{"formula": "HfO2", "sg": "#29", "case": "Zr–F complex (ZrHf–FO), charge 0, spin 1/2, on the O site with 3 Hf at a mean 2.10 Å, about C1 symmetry, nucleus: Hf with 7 O at 2.05 to 2.23 Å, 3.38 Å from the atom with the most spin", "xc": "r2SCAN on HSE06 geometries", "remark": "hardly checked against measurements for such a metal; the electron may be partly the host's own; the isotropic part lacks core polarization", "isotropic ¹⁷⁷Hf hyperfine coupling a [MHz]": 22.1, "axial ¹⁷⁷Hf hyperfine coupling b (A∥ = a + 2b) [MHz]": -0.81}